At the r²SCAN level, an O atom (neighbours Zn at 1.90 Å (which has 3 O), In at 2.09 Å (6 O), Zn at 2.10 Å (4 O), In at 2.47 Å (5 O); 3.44 Å from the defect) at an O vacancy (charge +1; the missing O was bonded to 1 In and 3 Zn; nearest metals In at 2.1 Å, Zn at 2.1 Å, Zn at 2.4 Å, Zn at 3.0 Å and Zn at 3.1 Å) in InGaZnO4 in a low-density amorphous state at 4.75 g/cm³ (remark: not checked against measurements; a learned potential made the glass; it may ionize in a larger cell; this form is never the stable one in HSE06) shows an isotropic ¹⁷O hyperfine coupling of -57.0 MHz, a principal ¹⁷O hyperfine value (smallest in size) of -49.3 MHz, a principal ¹⁷O hyperfine value (middle in size) of -49.5 MHz and a principal ¹⁷O hyperfine value (largest in size) of -72.2 MHz.